According to DFT-r2SCAN, GaNiPdRh (space group F4̄3m) has an interband ε2 at 3 eV of 12 and an interband ε2 at 5 eV of 5.6.
At the r2SCAN+rVV10 level, RuSe₂Y₄ (space group Cmcm) shows an occupation n_4d per Y atom of 2.0, an Y 4d-band center vs. EF (occupied states) of -2.28 eV, an occupation n_4d per Ru atom of 7.5, a Ru 4d-band center vs. EF (occupied states) of -1.69 eV, an occupation n_4p per Se atom of 4.6 and a Se 4p-band center vs. EF (occupied states) of -4.67 eV.
According to DFT-r2SCAN, CaGa₄Sc₃ (space group P4/mmm) has a magnitude of the Ga quadrupole coupling constant of 1.74 MHz and a highest nuclear quadrupole resonance frequency of gallium of 0.893 MHz.
At the r2SCAN+rVV10 level, AlSeBr7 (space group Pc) shows a calculated direct-gap volume deformation potential aV of -0.18 eV and a bulk modulus (K) of 11.3 GPa.